crystal, space group, theory, remark, result
TeS, "P1, No. 1", r2SCAN with spin–orbit coupling, "The undoped crystal's own electrons and holes change the coefficient by 10 μV/K or more up to 10¹⁸ per cm³ at 900 K, and the second set's often at heavier doping and lower temperature too. Those values hang on the gap, and on giving electrons and holes the same relaxation time. r2SCAN usually makes a gap too narrow. HSE06 gives these bands a gap of 1.33 eV", "intrinsic charge-carrier density (ni, 600 K) 9.9e+15 cm^-3; intrinsic charge-carrier density (ni, 900 K) 4.4e+17 cm^-3"
BaSr2Bi2, "P-3m1, No. 164", HSE06 with spin–orbit coupling, -, "intrinsic charge-carrier density (ni, 600 K) 1.2e+15 cm^-3; intrinsic charge-carrier density (ni, 900 K) 1.2e+17 cm^-3"
Ag2Se, P212121, r2SCAN with spin–orbit coupling, "The undoped crystal's own electrons and holes change the coefficient by 10 μV/K or more up to 10²⁰ per cm³ at 300 K, up to 10²⁰ at 600 K and up to 10²¹ at 900 K, and the second set's often at heavier doping and lower temperature too. Those values, of which some even have their sign reversed, hang on the overlap, and on giving electrons and holes the same relaxation time. r2SCAN can close a real gap. HSE06 gives these bands no gap", "intrinsic charge-carrier density (ni, 300 K) 1.5e+19 cm^-3; intrinsic charge-carrier density (ni, 600 K) 3.2e+19 cm^-3; intrinsic charge-carrier density (ni, 900 K) 5.6e+19 cm^-3"
SnSiP3, "Pnma, No. 62", r2SCAN with spin–orbit coupling, "The undoped crystal's own electrons and holes change the coefficient by 10 μV/K or more up to 10²¹ per cm³ at 300 K, up to 10²¹ at 600 K and up to 10²¹ at 900 K, and the second set's often at heavier doping and lower temperature too. Those values, of which some even have their sign reversed, hang on the overlap, and on giving electrons and holes the same relaxation time. r2SCAN can close a real gap. HSE06 gives these bands no gap", "intrinsic charge-carrier density (ni, 300 K) 1.9e+21 cm^-3; intrinsic charge-carrier density (ni, 600 K) 1.9e+21 cm^-3; intrinsic charge-carrier density (ni, 900 K) 1.9e+21 cm^-3"